Calculated properties

DFT (PBEsol) run on zinc blende BN, substitutional Mg on the B site (MgB), net charge -1 e finished: on-site force constant of Mg (in any direction) = 29.5 eV/Å²
RPBE on r²SCAN geometries run on Au substituting for Ti in amorphous TiN, site average (remark: not checked against measurements; a learned potential made the glass; some hops differ from the host atom's; other atoms move most in some hops; some hops don't start from their lowest state; sites were chosen for an easy hop of the host's atom) finished: activation energy of the vacancy hop relative to Ti's own (barrier difference less binding) = -0.95 eV
harmonic transition-state theory on RPBE//rev-vdW-DF2 run on CH3OH* → CH3O* + H* on Ir(111) finished: log10 of the forward rate constant in s⁻¹ (200 °C) = 5.7, log10 of the forward rate constant in s⁻¹ (300 °C) = 6.9, log10 of the forward rate constant in s⁻¹ (400 °C) = 7.7, log10 of the backward rate constant in s⁻¹ (300 °C, per site at unit coverages) = 9.3, log10 of the reaction probability per collision from the gas (300 °C) = -9.6
HSE06 on r²SCAN geometries run on InGaZnO4 with an amorphous structure, O atom (bonded to 1 In, 1 Ga and 2 Zn; 2.97 Å from the defect) at interstitial H (charge +1; as a hydroxyl; nearest metals Ga at 2.3 Å, Ga at 2.4 Å, Zn at 2.6 Å, Zn at 2.6 Å and Ga at 2.9 Å) (remark: such values missed their lab check; a learned potential made the glass) finished: quadrupole coupling C_Q of ¹⁷O = -2.55 MHz
LDA on r²SCAN geometries run on Al3Sc in Pm-3m, superlattice intrinsic stacking fault on the (111) plane, fault vector 1/3[-1-12], 2% in-plane biaxial compressive strain (remark: the same calculation in r2SCAN missed its lab check) finished: fault energy = 302 mJ/m²
ωB97M-V//ωB97X-D3(BJ) run on the gas-phase dissociation RuCl3(OH)⁻ → RuCl2(OH)⁻ + Cl (remark: not checked against measurements) finished: dissociation energy at 0 K = 3.34 eV
HSE06 on r²SCAN geometries run on non-crystalline In–Ga–Zn oxide with [In]:[Ga]:[Zn] = 3:1:1, O atom (neighbours Ga at 1.86 Å (which has 4 O), Zn at 1.96 Å (3 O), Zn at 2.08 Å (4 O), In at 2.16 Å (5 O); 2.44 Å from the defect) at an O vacancy holding two H (charge 0; as two H on metals; the missing O was bonded to 2 In and 2 Zn; nearest metals Zn at 1.9 Å, In at 2.2 Å, Zn at 2.5 Å, In at 2.5 Å and Zn at 3.0 Å) (remark: such values missed their lab check; a learned potential made the glass) finished: quadrupole coupling C_Q of ¹⁷O = 2.82 MHz, field-gradient asymmetry η = 0.24
HSE06 ΔSCF on r²SCAN+rVV10 geometries run on dried a-SiO2 slab with a free OH coverage of 1.4 nm⁻² and strained Si exposed at the surface, C atom (in C5H9O2; bonded to 3 H and C; one of 3 alike) of reacted tBuCOOH (split into C5H9O2 (on Si) and H (on O)), at a coverage of 0.69/nm² (remark: its lab check passed, but had no case like this; one small patch, and a learned potential made the glass; the surface is metastable, as it has a lower form; other products may be lower) finished: core-level C 1s binding energy (from the vacuum level of the adsorbate-free surface, calibrated to one measured line) = 290.75 eV
LAK ΔSCF on r²SCAN geometries run on amorphous In2O3, metal with a share of the trapped electrons at an O vacancy holding one H (charge -1; with two electrons trapped on metals) (remark: not checked against measurements; a learned potential made the glass; without the cell's charged background, about 0.2 eV higher per unit of positive charge; most sites may ionize in a larger cell; some sites include a lasting rearrangement of the glass; most sites are probably less stable than at charge +1) finished: core-level In 3d binding-energy shift (relative to its element's mean in the defect-free film, mean over 5 sites where that is In) = -0.38 eV, core-level In 3d binding-energy shift (relative to its element's mean in the defect-free film, lowest of 5 sites where that is In) = -0.66 eV, core-level In 3d binding-energy shift (relative to its element's mean in the defect-free film, highest of 5 sites where that is In) = -0.10 eV
r²SCAN+rVV10 run on AlN(0001) with its top Al layer fully capped by OH and H2O in a 3:1 ratio, surface N atom (bonded to 4 Al; 2.4 Å below the surface's top heavy atom; one of 12 alike) (remark: the slab has an unscreened polarization field; the surface is metastable, as it has a lower form) finished: shortest bond length N-Al = 1.86 Å, longest bond length N-Al = 1.90 Å
rev-vdW-DF2 run on AlHF2* → AlF2* + H* on Ru(0001) (remark: this method puts whole depositions too far uphill) finished: reaction energy (each species adsorbed separately) = -0.01 eV
DD-r²SCAN run on C in Fd-3m, Cd on C's site, in its lowest form at each charge finished: relaxation volume (charge 0) = 15.1 Å³, slope of the formation energy with tensile biaxial strain in the (001) plane (charge 0) = -789 meV/%, slope of the formation energy with tensile strain under uniaxial stress along [110] (charge 0, minimum over orientations) = -436 meV/%, slope of the formation energy with tensile strain under uniaxial stress along [110] (charge 0, maximum over orientations) = -346 meV/%
transition-state theory on RPBE//r²SCAN+rVV10 run on H-covered Si(001)-2×1, with one Ge atom just under the site, reaction SiH4(g) + H* → SiH3* + H2(g) (exchange with a surface group; the molecule's Si atom gives one of its own H atoms to the leaving group, and takes the surface's) at a surface Si atom, 2.36 nm² surface cell (remark: not checked against measurements; a lower path may exist) finished: log10 of the rate of crossing the barrier in s⁻¹ (from the gas at 1 Torr, per free site, 400 °C) = -12.4, log10 of the rate of crossing the barrier in s⁻¹ (from the gas at 1 Torr, per free site, 600 °C) = -8.2, log10 of the rate of crossing the barrier in s⁻¹ (from the gas at 1 Torr, per free site, 800 °C) = -5.5, log10 of the rate of crossing the barrier in s⁻¹ (from the gas at 1 Torr, per free site, 1000 °C) = -3.6
rev-vdW-DF2 run on I substituting for one Rh atom in the outermost plane of stepped Rh(211), I shifts off the site during geometry optimization finished: height of I above the clean surface's top atoms = 1.10 Å, displacement of I from the lattice site = 1.27 Å, distance from I to the nearest Rh = 2.73 Å, Bader charge of I = -0.08 e, largest displacement of a host atom = 0.06 Å
DFT (r2SCAN) run on wurtzite AlN with Zn on 16.7% of the cation sites and Zr on 16.7% of the cation sites, (0001) film at -3% biaxial strain, one quasi-random Al32Zn8Zr8N48 cell (remark: the same calculation in r2SCAN+rVV10 missed its lab check) finished: optical permittivity perpendicular to c = 5.22, optical permittivity along c = 5.44
r²SCAN + Boltzmann transport run on C54 TiSi2(001) with one adsorbed Ti atom per cell, 157 Å² surface cell, with a the shortest axis and c the longest (remark: this method missed its lab check on pure metals; the bare face reconstructs in this cell; includes a change of the whole surface's reconstruction) finished: diffuseness 1 - p of electron scattering (share of drift momentum lost, 0 if specular) = 0.760, added resistivity times thickness per surface of a thick film (averaged over current directions) = 12.49 μΩ cm nm, added resistivity times thickness per surface of a thick film (current along [100]) = 13.67 μΩ cm nm, added resistivity times thickness per surface of a thick film (current along [010]) = 11.30 μΩ cm nm, diffuse-scattering cross-section per defect = 78.2 Å², rise in resistivity times thickness over the clean surface's, scaled to one defect per nm² = 12.85 μΩ cm nm